First-principles data

| formula | symmetry | system | theory | mean NN distance [angstrom] | average distance from the Cd site to its 6 nearest neighbors [angstrom] |
|---|---|---|---|---|---|
| tin cadmium sulfide SnCdS2 | P4/mmm, tetragonal | at the lattice parameters of SnGeS2 | DFT-PBEsol | 2.778 | 2.780 |